α-cristobalite SiO2(101) with 4.9 single silanols per nm², gain peak (mostly the antisymmetric C-H stretch of CH2 bonded to C and Zn) in the infrared difference spectrum (after less before, reacting groups only, field normal to the surface, 20 cm-1 line width) of the step Hf-O-H* + ZnEt2 → Hf-O-ZnEt* + C2H6 (earlier: HfCl4 binds at O-H and loses Cl as HCl, then H2O replaces the grafted group's Cl with OH, releasing HCl (three times)), 1.6 nm² cell
functional: r²SCAN+rVV10
remark: not checked against measurements; the product may have lower forms
increase in IIR per cell, reported as one line of the same peak amplitude: 7.6 km/mol

amorphous oxide with a metal composition of In:Ga:Zn = 3:2:1, O atom (neighbours Ga at 1.96 Å (which has 5 O), In at 2.02 Å (5 O), In at 2.09 Å (6 O)), pristine structure from quench run 1, 1 eV line broadening, absolute energy scale set by the measured peak of ZnO
functional: r²SCAN with a full core hole
remark: such values missed their lab check; a learned potential made the glass
O K-edge absorption onset at a cross section of 0.25 Mb: 531.52 eV
absorption-weighted mean photon energy ⟨E⟩ at the O K edge from 528 to 548 eV: 538.61 eV
energy of the 1st of 3 peaks in the oxygen K-edge X-ray absorption spectrum: 533.7 eV
hν at the 2nd of 3 O K-edge absorption maxima: 535.1 eV
O K-edge photoabsorption peak location (no. 3 of 3): 538.0 eV

amorphous In-Zn-O with In:Zn = 1:5, O atom (neighbours Zn at 1.88 Å (which has 4 O), Zn at 1.92 Å (4 O), In at 2.09 Å (5 O)), pristine structure from quench run 1, 1 eV line broadening, absolute energy scale set by the measured peak of ZnO
functional: LAK with a full core hole on r²SCAN geometries
remark: such values missed their lab check; a learned potential made the glass
energy position of peak 5 of 5 in the O K-edge X-ray absorption near-edge structure: 546.7 eV

vitreous SrTiO3, reaction Ti-O + HF → Ti-F + H-O of one molecule with one Ti-O bond, in the reacted configuration of a chosen 1.8 Å Ti–O bond whose attacked Ti is bonded to 4 O and whose leaving O is bonded to 1 Ti and 3 Sr at 109°, 114° and 124° to it
functional: r²SCAN+rVV10
remark: a learned potential made the glass; other bonds change too; the molecule falls apart with no barrier; the attacked bond doesn't fully break
Ti(attacked)–O(leaving) distance: 2.00 Å
separation between the Ti under attack and the incoming molecule's F: 1.99 Å
internuclear distance r from the transferred H to the F of the attacking molecule: 3.37 Å
distance d(O–H) between the leaving and transferred atoms: 0.98 Å

α-quartz GeO2 (P3121), N on O's site next to interstitial H, charge +1, C1 symmetry, local vibrational mode: the 2nd highest of 3, a bend or wag of H across its bond to N
functional: RPBE at r²SCAN's lattice
harmonic vibrational wavenumber: 1147 cm^-1

gas-phase ion-pair formation e⁻ + LaH(NEtMe)2 → LaH(NEtMe)⁺ (rearranged) + NEtMe⁻ + e⁻
functional: r²SCAN-D4//ωB97X-D3(BJ)
remark: not checked against measurements
thermodynamic threshold (T = 0 K): 7.77 eV

amorphous Ga-Zn-O with Ga:Zn = 5:1, O atom (of a hydroxyl; neighbours Ga at 1.85 Å (which has 4 O), Zn at 2.13 Å (5 O); H at 0.981 Å; 0.98 Å from the defect) at interstitial H (charge -1; as a hydroxyl; nearest metals Ga at 2.3 Å, Ga at 2.5 Å, Ga at 2.6 Å, Zn at 2.7 Å and Ga at 2.9 Å)
functional: LAK ΔSCF on r²SCAN geometries
remark: a learned potential made the glass; metals trap two of the electrons; without the cell's charged background, about 0.2 eV higher per unit of positive charge
O 1s core-level binding energy shift relative to the O average in the defect-free film: 0.83 eV

a single Pt adatom on Co(0001) under 1.5% of biaxial tension
functional: transition-state theory on RPBE
remark: not checked against measurements
hopping rate per path in the easiest direction at 25 °C: 3.3e+09 s⁻¹
hopping rate per path in the easiest direction at 100 °C: 1.1e+10 s⁻¹
hopping rate per path in the easiest direction at 250 °C: 4.7e+10 s⁻¹